[MACE-MPA-0 (machine-learned potential)] TiRuCN (Pmm2) (remark: doubtful: the cell is unstable against strain in DFT): K_0 = 243 GPa
[DFT-PBEsol] Zn2ZrO4 (Pbam): K_0 = 166 GPa
[DFT-PBEsol] tetragonal Pb₂PdLaSi (I4mm): K_0 = 77 GPa
[DFT-HSE06] K3AgBr3I (Cm): K_0 = 12 GPa
[SevenNet-l3i5 (machine-learned potential)] tetragonal FeNb₅ (P4/mmm): K_0 = 194 GPa
[PET-OMat-S (machine-learned potential)] tetragonal InAl₃Zn₂Y₆ (I4mm): K_0 = 61 GPa
[DFT-PBEsol] rhombohedral Zr₂MgC (R3m): K_0 = 91 GPa
[DFT-PBEsol] tetragonal AuSr₂Sb (P4/mmm): K_0 = 42 GPa
[PET-OMAD-S (machine-learned potential)] monoclinic Si₆CSn₅ (C2): K_0 = 71 GPa
[HISS] cubic MnTiBa₂O₆ (Fm3̄m) (remark: not the ground state): K_0 = 198 GPa
[DFT-PBEsol] trigonal Cd₃Mg₃S₅Se (P3m1): K_0 = 57 GPa
[MACE-MPA-0 (machine-learned potential)] TiCuAl (P4/nmm): K_0 = 130 GPa
[SevenNet-l3i5 (machine-learned potential)] Hf2CuSn (P4/mmm): K_0 = 111 GPa
[PET-OMat-S (machine-learned potential)] tetragonal GaNiRu₂ (P4/mmm): K_0 = 223 GPa
[rVV10] Hf4S5Te3 (Pm): K_0 = 32 GPa
[rVV10] LiScNiPb (F-43m): K_0 = 80 GPa
[DFT-PBEsol] monoclinic ZnSn₂HgSe₄ (C2/m): K_0 = 58 GPa
[SevenNet-l3i5 (machine-learned potential)] rhombohedral Cd₂SrAs₂O₈ (R3̄): K_0 = 66 GPa
[DFT-PBEsol] Al3In2As5 (Imm2): K_0 = 65 GPa
[DFT-PBEsol] W2NbSi6 (Fmmm): K_0 = 215 GPa
[DFT (LDA)] tetragonal Zn₂MgS₂Se (I4̄m2): K_0 = 78 GPa
[MACE-MPA-0 (machine-learned potential)] tetragonal Au₂MgCaSi (I4̄m2): K_0 = 66 GPa
[PET-MAD-S 1.6 (machine-learned potential)] tetragonal Cu₂Rh₄ZrHf₅ (I4/mmm): K_0 = 141 GPa
[PET-OMAD-S (machine-learned potential)] cubic NiBa₂SbO₆ (Fm3̄m): K_0 = 143 GPa